According to r2SCAN+U, CuMgFeO3 (P21/c) has a largest atomic moment of 3.99 μB, a magnetisation of 0.00 T and a lead of parallel spins over the best other order of -15 meV per magnetic atom. At the r2SCAN+U level, WO2 (Pmna) shows a largest atomic moment of 0.77 μB, a magnetisation of 0.00 T and a lead of parallel spins over the best other order of -18 meV per magnetic atom. According to r2SCAN+U, Ga$_3$O$_6$V (R3) has a largest atomic moment of 1.53 μB, a magnetisation of 0.00 T and a lead of parallel spins over the best other order of -3 meV per magnetic atom. According to DFT-r2SCAN, Fe$_6$GaIr$_7$ (R$\bar{3}$) has a largest atomic moment of 3.37 μB, a magnetisation of 0.00 T, a size of the spin polarisation at Fermi level of 0.00 % and a lead of parallel spins over the best other order of -119 meV per magnetic atom.